DFT results

We ran DFT-HSE06 on Hf substituting for In (6-fold site) in Pt2In3 (P-3m1) (1 in 18) (remark: doubtful: it includes the strain energy of another functional's geometry) and found that its substitution energy is -0.70 eV.
When monoclinic In3GaSbAs3 (#6) is calculated with DFT-r2SCAN, the formation enthalpy is -0.25 eV atom⁻¹.
We ran DFT-PBEsol on a (11-20) film of CaAuAs (about 11 Å thick (on the ordered crystal's own axes), with Sb for the outermost As) and found that its work function is 3.86 eV.
When a substitutional strontium atom in cubic Mo (#229) (Sr doping level: 1.85%) is calculated with DFT-r2SCAN, the unit cell dimension a is 3.163 Å, the mean dopant-site bond length (CN = 8) is 2.838 Å and the lattice volume change on a per-atom basis is 1.143 %.
We ran DFT-PBEsol on the (100) tetragonal YTiGe surface (#139) (film 6.0 angstroms in thickness) and found that its magnetization M is 0.31 Bohr magnetons per atom.
When tetragonal CsIBrF (#139) is calculated with HISS, the computed bandgap is 3.38 eV.
When a neutral vacant gallium site in monoclinic GaI2 (#12) (24-atom host supercell) is calculated with DFT (LDA) (remark: doubtful), the total spin magnetic moment of the cell is 0.357 μB and the largest single-site spin moment (m_max) is 0.037 μB.
We ran MACE-MPA-0 (machine-learned potential) on a neutral Mo-on-W antisite in WMo3N2 (P-4m2) (24-atom cell, from the pure elements) and found that its E_form is -0.29 eV.
When a sheet of HfSeH2 (R-3m) (1 layer) is calculated with MACE-MPA-0+D3(BJ) (machine-learned potential), the formation enthalpy is -0.81 eV atom⁻¹.
We ran HSE06+D3 on an isolated sheet of monoclinic InSbSe (#8) (2 monolayers) and found that its computed bandgap is 1.57 eV.
When the (10-11) rhombohedral Li3In2 surface (#166) (film 3.9 angstroms in thickness) is calculated with DFT-PBEsol, the mean nearest-neighbour distance is 2.884 Å, the height difference between the highest and lowest nuclei in the film is 3.576 Å and the shortest interatomic distance is 2.837 Å.
When tetragonal MnFe3Si8 (#123) is calculated with PBEsol+DMFT, the largest screened d-shell local moment in the paramagnetic phase is 0.445 μB and the maximum equal-time d-shell moment is 1.798 μB.
When manganese substituting for tungsten in tetragonal WMoCuAl5 (#123) (1/4 substitution) is calculated with DFT-r2SCAN, the density of states within about 0.4 eV of the Fermi energy is 0.168 states/eV per atom, the near-E_F spin polarization is -3.00 %, the total spin magnetic moment of the cell is 1.465 μB and the largest single-site spin moment (m_max) is 2.508 μB.
When MgScNi (Cmcm) is calculated with DFT (LDA), the density of states within about 0.2 eV of the Fermi energy is 0.679 states/eV per atom.
When a (10-10) slab of Ba2YS3 (~14 Å thick, indexed on the ordered crystal's axes, outermost Ba replaced by Pb) is calculated with BLYP, the density of states within about 0.2 eV of the Fermi energy is 0.411 states/eV per atom.
We ran DFT (LDA) on the (110) tetragonal TiRuRhZn surface (#99) (film 4.3 angstroms in thickness) (remark: doubtful) and found that its density of states within about 0.2 eV of the Fermi energy is 1.258 states/eV per atom.
When Cd3Se2Te (Imm2) is calculated with DFT-HSE06, the formation enthalpy is -0.70 eV atom⁻¹.
We ran DFT-r2SCAN on neutral gold on the indium site in monoclinic HfAu6In (#12) (32-atom host supercell) and found that its density of states within about 0.4 eV of the Fermi energy is 0.289 states/eV per atom.
We ran BEEF-vdW on neutral nickel on the zinc site (next to 4 Fe and 8 Zn) in tetragonal FeNiZn2 (#99) (32-atom host supercell, chemical potentials taken from the elemental phases) (remark: doubtful: it includes the strain energy of another functional's geometry) and found that its E_form is -0.57 eV.
When Ti2Ru3Ni2Al3 (C2/m) is calculated with MACE-MPA-0 (machine-learned potential), the G_VRH is 82.82 GPa, the Hill-averaged Young's modulus is 216.9 GPa, the Poisson's ratio (Hill) is 0.309, the longitudinal wave speed c_L in a polycrystal is 6.390 km/s, the polycrystalline transverse sound velocity is 3.358 km/s and the Θ_D (elastic) is 469.5 K.
When copper substituting for iron (next to 4 Co, 4 Fe, 2 Ni and 2 Pt) in orthorhombic Fe4CoPtNi2 (#25) (1/16 substitution) is calculated with DFT-r2SCAN (remark: doubtful: the cells may differ in a second way, such as a distortion that only some of them made, so their differences needn't come from the stated change), the substitution energy is 0.26 eV.
We ran DFT (LDA) on a neutral O interstitial in InAl5P2As4 (Pm) (24-atom cell) and found that its computed largest gap near E_F is 1.192 eV and its computed energy separation between the highest filled and lowest empty states is 1.192 eV.
We ran rMS-RPBEl on the (11-20) hexagonal MnNiSn surface (#194) (film 8.6 angstroms in thickness) (remark: doubtful: it includes the strain energy of another functional's geometry) and found that its surface energy per unit area is 1.15 J/m².
When the (110) orthorhombic Mg4La2PtAg surface (#38) (film 3.9 angstroms in thickness) is calculated with HSEsol, the work function is 2.91 eV.